Computed values

Q: What does a calculation of effective masses (r2SCAN on HSE06's structure, without spin-orbit coupling) give for β-zinc tetraborate?
A: The density-of-states mass of the electrons is 0.70 mₑ, the density-of-states mass of the holes is 2.50 mₑ, the mean hole mass is 1.58 mₑ, the electrons' least distance to the next band, among the states near their edge is 0.37 eV, the electron mass in the lightest direction is 0.50 mₑ and the electron mass in the heaviest direction is 0.97 mₑ.

Task: estimate the r2SCAN result for orthorhombic AlAsSZn (Pmm2).
Answer: density-of-states mass of the electrons 0.29 mₑ, density-of-states mass of the holes 0.86 mₑ, electrons' least distance to the next band, among the states near their edge 1.11 eV, electron mass in the lightest direction 0.24 mₑ, electron mass in the heaviest direction 0.39 mₑ and distance from the electrons' edge to the other spin's 0.00 eV

Q: What does r2SCAN+rVV10 give for monoclinic FeO₆Sr₂Ta (C2/m)?
A: The density-of-states mass of the electrons is 6.04 mₑ, the density-of-states mass of the holes is 3.45 mₑ, the electrons' least distance to the next band, among the states near their edge is 0.01 eV, the electron mass in the lightest direction is 1.50 mₑ, the electron mass in the heaviest direction is 29.36 mₑ and the distance from the electrons' edge to the other spin's is 0.00 eV.

Task: estimate the r2SCAN+rVV10 result for cubic BaLa₂O₄ (Fd-3m).
Answer: density-of-states mass of the electrons 0.53 mₑ, density-of-states mass of the holes 3.67 mₑ, electrons' least distance to the next band, among the states near their edge 0.26 eV, electron mass in the lightest direction 0.54 mₑ, electron mass in the heaviest direction 0.54 mₑ and distance from the electrons' edge to the other spin's 0.00 eV

Task: estimate the r2SCAN+rVV10 result for rhombohedral Be₂F₈PbTl₂ (R-3m).
Answer: density-of-states mass of the electrons 4.23 mₑ, density-of-states mass of the holes 14.14 mₑ, electrons' least distance to the next band, among the states near their edge 0.69 eV, electron mass in the lightest direction 0.80 mₑ, electron mass in the heaviest direction 6.40 mₑ and distance from the electrons' edge to the other spin's 0.00 eV

Q: What does r2SCAN give for cadmium metagermanate ilmenite (R-3)?
A: The density-of-states mass of the electrons is 0.23 mₑ, the density-of-states mass of the holes is 11.23 mₑ, the electrons' least distance to the next band, among the states near their edge is 4.20 eV, the electron mass in the lightest direction is 0.22 mₑ, the electron mass in the heaviest direction is 0.24 mₑ and the distance from the electrons' edge to the other spin's is 0.00 eV.

Task: estimate the r2SCAN result for trigonal C₂PtRb₂ (P-3m1).
Answer: density-of-states mass of the electrons 1.00 mₑ, density-of-states mass of the holes 10.80 mₑ, electrons' least distance to the next band, among the states near their edge 0.89 eV, electron mass in the lightest direction 0.14 mₑ, electron mass in the heaviest direction 0.94 mₑ and distance from the electrons' edge to the other spin's 0.00 eV

Q: What does r2SCAN give for stannite Cu2ZnGeS4 (I-42m)?
A: The density-of-states mass of the electrons is 0.19 mₑ, the density-of-states mass of the holes is 1.54 mₑ, the electrons' least distance to the next band, among the states near their edge is 1.30 eV, the electron mass in the lightest direction is 0.19 mₑ, the electron mass in the heaviest direction is 0.22 mₑ and the distance from the electrons' edge to the other spin's is 0.00 eV.

Q: What does r2SCAN+rVV10, without spin-orbit coupling, at 300 K give for wurtzite AlN (P63mc)?
A: The density-of-states mass of the electrons is 0.31 mₑ and the density-of-states mass of the holes is 1.77 mₑ.

Task: estimate the r2SCAN+rVV10 result for monoclinic ScO₂ (scandium dioxide) (C2/m).
Answer: density-of-states mass of the electrons 5.24 mₑ, density-of-states mass of the holes 6.16 mₑ, electrons' least distance to the next band, among the states near their edge 0.20 eV, electron mass in the lightest direction 1.13 mₑ, electron mass in the heaviest direction 12.38 mₑ and distance from the electrons' edge to the other spin's 0.00 eV

Task: estimate the a calculation of effective masses (r2SCAN on HSE06's structure, without spin-orbit coupling) result for monoclinic CuIn₂PS₂ (Cm).
Answer: density-of-states mass of the electrons 0.09 mₑ, density-of-states mass of the holes 1.40 mₑ, mean hole mass 0.64 mₑ, electrons' least distance to the next band, among the states near their edge 2.11 eV, electron mass in the lightest direction 0.09 mₑ and electron mass in the heaviest direction 0.12 mₑ

Task: estimate the a calculation of effective masses (r2SCAN on HSE06's structure, without spin-orbit coupling) result for tetragonal CuGaSe₄Zn₂ (I-4).
Answer: density-of-states mass of the electrons 0.11 mₑ, density-of-states mass of the holes 1.89 mₑ, mean hole mass 0.84 mₑ, electrons' least distance to the next band, among the states near their edge 1.60 eV, electron mass in the lightest direction 0.11 mₑ and electron mass in the heaviest direction 0.11 mₑ

Task: estimate the a calculation of effective masses (r2SCAN on HSE06's structure, without spin-orbit coupling) result for tetragonal CuGaMg₂S₄ (I-42m).
Answer: density-of-states mass of the electrons 0.25 mₑ, density-of-states mass of the holes 7.13 mₑ, mean hole mass 5.27 mₑ, electrons' least distance to the next band, among the states near their edge 0.69 eV, electron mass in the lightest direction 0.25 mₑ and electron mass in the heaviest direction 0.28 mₑ

Q: What does r2SCAN+rVV10 give for monoclinic ordered ZnSiAs₀.₅P₁.₅ (C2)?
A: The density-of-states mass of the electrons is 0.61 mₑ, the density-of-states mass of the holes is 0.48 mₑ, the electrons' least distance to the next band, among the states near their edge is 0.24 eV, the electron mass in the lightest direction is 0.29 mₑ, the electron mass in the heaviest direction is 0.53 mₑ and the distance from the electrons' edge to the other spin's is 0.00 eV.

Q: What does r2SCAN, without spin-orbit coupling, at 300 K give for triclinic Bi₁₅O₄₀ScZr₈ (P1)?
A: The density-of-states mass of the electrons is 0.87 mₑ and the density-of-states mass of the holes is 1.43 mₑ.

Q: What does r2SCAN, without spin-orbit coupling, at 300 K give for orthorhombic Al₂InN₃ (Cmc2₁)?
A: The density-of-states mass of the electrons is 0.28 mₑ and the density-of-states mass of the holes is 2.11 mₑ.